DFT results

Formula, Space group, Method, Remark, Theoretical band gap [eV]
O26Sr27, Fm-3m, DD-r²SCANH with spin-orbit coupling, -, 1.99
Au2InTe6, P-31m, r2SCAN, -, 0.00
Cl2Er, P63/mmc, HSE06, 4f levels left out, 1.35
As23Se24TcTe24, P1, r²SCAN+rVV10, -, 0.56
Be27S26Te, F-43m, G0W0 with spin-orbit coupling, -, 4.28
Ba2LiMg4O24P4TlW2, C2/m, HSE06, -, 3.98
Sr2BiInS5, Cmc21, r²SCAN+rVV10, -, 1.86
TaNCl2, C2/m, HSE06, -, 3.21
Ba4Sb2O, Pcca, HSE06, -, 1.01
CrCuHfS4, Imma, HSE06, -, 1.11
Al3HNa4O14Si3, Cc, HSE06, -, 4.98
PbThCl6, P-31c, r²SCAN+rVV10, -, 4.22
Br2CdCl3Tl3, C2/m, G0W0 with spin-orbit coupling, -, 3.57
CaO7Te2, P3121, HSE06, -, 1.89
Ir3Sb4U3, I-43d, r2SCAN, -, 0.00
BeCs2Se2SiTe2, C2, G0W0 with spin-orbit coupling, -, 3.59
Br4I2RbTa, Ama2, HSE06, -, 1.83
CaO6SnTe, P312, HSE06, -, 4.62
MnIn4ON4, Cmc21, HSE06, -, 0.73
BaO6Sb2, P-31m, HSE06, -, 4.83
MnIn16GeAs6Se36, P1, HSE06, -, 1.20
Al7Lu8O24Y, P-1, PBE0, -, 7.89
MnAl2O5, Cmcm, HSE06, -, 2.69
O36OsSi12Ti5, C2, r²SCANh, -, 1.79